Formula & Symmetry & Theory & Density of states within about 0.4 eV of the Fermi level [states/eV per atom] \\
\hline
rhombohedral IrCo2Al4 & R-3m, no. 166 & r²SCAN & 0.564 \\